Crystal, Case, Functional, Remark, IAO partial charge on Si in the ground state [e]
SiO2/Si(001) stack (structure 3), "Si atom (bonded to 1 H at 1.46 Å, 1 O at 1.64 Å and 2 Si at 2.33 to 2.35 Å; 0.7 Å into the Si from the interface) in a stack", hybrid DFT (HSE06), one small model of the interface, 0.70